Simulation summary

| formula | symmetry | functional | remark | bulk over shear modulus | longitudinal sound speed [km/s] | transverse sound speed [km/s] | mean sound speed [km/s] | Debye temperature [K] | minimum lattice thermal conductivity [W/(m K)] |
|---|---|---|---|---|---|---|---|---|---|
| Pr2ZrS5 | Pnma | r2SCAN meta-GGA | - | 1.94 | 5.25 | 2.90 | 3.23 | 344 | 0.78 |
| Y2MnCuC | P4/mmm | r2SCAN meta-GGA | metallic, and in good metals electrons carry most of the heat | 1.53 | 5.62 | 3.32 | 3.68 | 413 | 0.97 |
| Zr2Ni3RhSi4 | P-4m2 | r2SCAN meta-GGA | metallic, and in good metals electrons carry most of the heat | 2.24 | 6.66 | 3.52 | 3.94 | 487 | 1.3 |
| FePtInO6 | P42nm | r2SCAN+U | - | 2.96 | 5.96 | 2.88 | 3.23 | 427 | 1.3 |
| Sr5TaN5 | Pbcm | r2SCAN meta-GGA | - | 2.11 | 4.89 | 2.64 | 2.94 | 328 | 0.79 |
| LaRuGeSi2 | I4mm | r2SCAN meta-GGA | metallic, and in good metals electrons carry most of the heat | 1.92 | 5.46 | 3.03 | 3.37 | 378 | 0.91 |
| EuAl2S4 | Cccm | r2SCAN meta-GGA | - | 1.55 | 4.73 | 2.79 | 3.09 | 323 | 0.71 |
| CaVP2O7 | P-1 | r2SCAN+U | - | 1.65 | 6.51 | 3.77 | 4.18 | 550 | 1.5 |
| Sc2CuAl3 | P63/mmc | r2SCAN meta-GGA | metallic, and in good metals electrons carry most of the heat | 1.33 | 7.25 | 4.44 | 4.90 | 568 | 1.4 |
| MgHgO2 | R-3m | r2SCAN meta-GGA | - | 3.64 | 4.28 | 1.92 | 2.17 | 272 | 0.80 |
| Ta2NbFe3 | P4/mmm | r2SCAN meta-GGA | metallic, and in good metals electrons carry most of the heat | 2.63 | 5.00 | 2.51 | 2.82 | 345 | 0.94 |
| Hf3N4 | C2/m | r2SCAN meta-GGA | - | 1.60 | 5.97 | 3.49 | 3.87 | 488 | 1.3 |
| Ba2CuO2F2 | I4/mmm | r2SCAN meta-GGA | - | 2.22 | 4.83 | 2.56 | 2.86 | 338 | 0.87 |
| La2PdAl3 | R-3m | r2SCAN meta-GGA | metallic, and in good metals electrons carry most of the heat | 1.90 | 4.75 | 2.64 | 2.94 | 315 | 0.72 |
| Na6Pb3P4S16 | R3m | r2SCAN meta-GGA | - | 1.76 | 3.58 | 2.03 | 2.26 | 235 | 0.52 |
| Bi4Te3Se3 | Cm | r2SCAN+rVV10 | - | 1.62 | 2.71 | 1.58 | 1.75 | 164 | 0.32 |